First-principles data

amorphous InGaZnO4, O atom (bonded to 1 In and 2 Ga; to 2 In and 2 Ga without the defect; 3.73 Å from the defect) at an O vacancy (charge +2; the missing O was bonded to 3 In and 1 Zn; nearest metals Zn at 1.7 Å, In at 2.2 Å, In at 2.3 Å, Ga at 3.1 Å and Ga at 3.3 Å)
functional: HSE06 on r2SCAN geometries
remark: such values missed their lab check; a learned potential made the glass; includes a lasting rearrangement of the glass
¹⁷O quadrupole coupling C_Q (eQV_zz/h): -2.80 MHz